Calculated properties

We ran N12 on a Pb dopant on a Cr site in TaCrCa2O6 in C2/m, #12 (1-in-4 replacement) (remark: not the ground state; doubtful: the moment doesn't fit the electron count, so bands are partly filled on this k-mesh) and found that its net magnetic moment of the simulation cell (spin only) is 9.108 μB and its largest local magnetic moment (spin contribution) is 2.692 μB.
When a Zr dopant on a Np site in In3Np in Pm-3m, #221 (1-in-8 replacement) is calculated with GGA-PBEsol (remark: doubtful: the moment doesn't fit the electron count, so bands are partly filled on this k-mesh), the net magnetic moment of the simulation cell (spin only) is 4.685 μB and the largest local magnetic moment (spin contribution) is 3.981 μB.
We ran r²SCAN on a neutral Bi vacancy in Bi2SrLi4 in R-3m, #166 (49-atom host supercell) (remark: doubtful) and found that its net magnetic moment of the simulation cell (spin only) is 0.250 μB and its largest local magnetic moment (spin contribution) is 0.012 μB.
We ran r²SCAN on an As dopant on a Te site (site 1 of 3) in MoWSTe3 in Cm, #8 (1-in-12 replacement) (remark: doubtful: the moment doesn't fit the electron count, so bands are partly filled on this k-mesh) and found that its net magnetic moment of the simulation cell (spin only) is 0.746 μB and its largest local magnetic moment (spin contribution) is 0.147 μB.
We ran r²SCAN on Pb substituting for Cd in CdHgTe2 in I-42d (1 in 8) and found that its net magnetic moment of the simulation cell (spin only) is 0.000 μB and its largest local magnetic moment (spin contribution) is 0.000 μB.
We ran GGA-PBEsol on a Ta dopant on a Ge site in chalcopyrite ZnGeAs2 (1-in-8 replacement) and found that its net magnetic moment of the simulation cell (spin only) is 0.926 μB and its largest local magnetic moment (spin contribution) is 0.397 μB.
When a neutral Mo vacancy (site 4 of 4) in ordered MoS0.5Se1.5 in Pmm2, #25 (48-atom host supercell) is calculated with HLE17, the net magnetic moment of the simulation cell (spin only) is 4.008 μB and the largest local magnetic moment (spin contribution) is 0.485 μB.
When a Ca dopant on an In site in InTi3N in Pm-3m, #221 (1-in-8 replacement) is calculated with DFT-LDA (remark: doubtful: the moment doesn't fit the electron count, so bands are partly filled on this k-mesh), the net magnetic moment of the simulation cell (spin only) is 0.763 μB and the largest local magnetic moment (spin contribution) is 0.027 μB.
When a neutral Sc-on-Sb antisite in ScSbO4 in I41md (24-atom cell) is calculated with r²SCAN, the net magnetic moment of the simulation cell (spin only) is 1.999 μB and the largest local magnetic moment (spin contribution) is 0.587 μB.
We ran r2SCAN+D3(BJ)-ATM on a Ge dopant on a Ga site in GaRbFr2F6 in Fm-3m, #225 (1-in-4 replacement) and found that its net magnetic moment of the simulation cell (spin only) is 1 μB and its largest local magnetic moment (spin contribution) is 0.307 μB.
We ran GGA-PBEsol on a neutral Te vacancy (site 1 of 4) in Sc5RbTe8 in C2/m, #12 (28-atom host supercell) (remark: doubtful: it relaxed to a cell whose proportions differ from the given one's by over 8%) and found that its net magnetic moment of the simulation cell (spin only) is 1.308 μB and its largest local magnetic moment (spin contribution) is 0.137 μB.
When Hg substituting for Ag (8-fold site) in Ag2CuAsO4 in P1 (1 in 10) is calculated with r2SCAN+D3(BJ), the net magnetic moment of the simulation cell (spin only) is 1 μB and the largest local magnetic moment (spin contribution) is 0.396 μB.
When a neutral Li antisite on the Ta site in AlCoTaLi in F-43m, #216 (32-atom host supercell) is calculated with vdW-DF2 (remark: doubtful: the moment doesn't fit the electron count, so bands are partly filled on this k-mesh), the net magnetic moment of the simulation cell (spin only) is 2.998 μB and the largest local magnetic moment (spin contribution) is 0.269 μB.
When a Cl dopant on a F site (3-fold site) in NiF4 in P-1, #2 (1-in-28 replacement) is calculated with rVV10 (remark: doubtful: it relaxed to a cell whose proportions differ from the given one's by over 8%), the net magnetic moment of the simulation cell (spin only) is 14 μB and the largest local magnetic moment (spin contribution) is 1.687 μB.
When the neutral H interstitial in Mn2Ba2As2O in C2/m, #12 (28-atom host supercell) is calculated with r2SCAN+rVV10, the net magnetic moment of the simulation cell (spin only) is 1 μB and the largest local magnetic moment (spin contribution) is 3.816 μB.
When a Ta dopant on an Y site (site 1 of 2) in cubic Y2O3 (1-in-16 replacement) is calculated with PBEsol+SOC (remark: doubtful: the moment doesn't fit the electron count, so bands are partly filled on this k-mesh), the net magnetic moment of the simulation cell (spin only) is 1.817 μB, the largest local magnetic moment (spin contribution) is 0.674 μB and the maximum magnitude of the site-projected orbital moment is 0.066 μB.
We ran GGA-PBEsol on a neutral Sc-on-Te antisite (next to 3 Cu and 2 Sc) in CsSc3Cu2Te6 in C2/m (36-atom cell) (remark: doubtful: the moment doesn't fit the electron count, so bands are partly filled on this k-mesh) and found that its net magnetic moment of the simulation cell (spin only) is 1.257 μB and its largest local magnetic moment (spin contribution) is 0.540 μB.
We ran r²SCAN on a B dopant on a C site in CoHgC4N4S4 in I-4, #82 (25% B-doped) and found that its net magnetic moment of the simulation cell (spin only) is 4 μB and its largest local magnetic moment (spin contribution) is 2.659 μB.
When a neutral K vacancy in Fr3K2AgSb2 in R-3m (32-atom cell) is calculated with PBE0, the net magnetic moment of the simulation cell (spin only) is 1 μB and the largest local magnetic moment (spin contribution) is 0.154 μB.
When Sc substituting for Zn in Cu2ZnSiS4 in Pmn21 (1 in 4) is calculated with AM05, the net magnetic moment of the simulation cell (spin only) is 0.924 μB and the largest local magnetic moment (spin contribution) is 0.502 μB.
We ran r2SCAN+D3(BJ) on a neutral S vacancy (site 2 of 5) in ZrHf3S5Te3 in Pm, #6 (24-atom host supercell) (remark: doubtful: the moment doesn't fit the electron count, so bands are partly filled on this k-mesh) and found that its net magnetic moment of the simulation cell (spin only) is 1.728 μB and its largest local magnetic moment (spin contribution) is 0.262 μB.
When a neutral Li vacancy (next to 3 Sb) in ordered Li3As0.5Sb0.5 in P-6m2, #187 (24-atom host supercell) is calculated with AM05 (remark: doubtful), the net magnetic moment of the simulation cell (spin only) is 0.088 μB and the largest local magnetic moment (spin contribution) is 0.018 μB.
When an Al dopant on a Zn site in ZnSr2NSb in P21/m, #11 (1-in-8 replacement) is calculated with r2SCANh, the net magnetic moment of the simulation cell (spin only) is 1 μB and the largest local magnetic moment (spin contribution) is 0.082 μB.
When an Ag dopant on a Ca site in Al2Ca2O5 in Ima2, #46 (1-in-8 replacement) is calculated with PBEsol+SOC, the net magnetic moment of the simulation cell (spin only) is 0.996 μB, the largest local magnetic moment (spin contribution) is 0.358 μB and the maximum magnitude of the site-projected orbital moment is 0.102 μB.